formula; symmetry; functional; real part of the refractive index; birefringence Δn
BiPSeS3; P-1, triclinic; r2SCAN, of the electrons alone; 2.622; 0.656
orthorhombic strontium hafnate; Pnma, orthorhombic; r2SCAN, of the electrons alone, at long wavelengths; 2.020; 0.009
KBaTiTaO6; R3m, rhombohedral; r2SCAN, of the electrons alone; 2.264; 0.057
Ca7GeN6; Pbcn; r2SCAN, of the electrons alone, at long wavelengths; 2.362; 0.020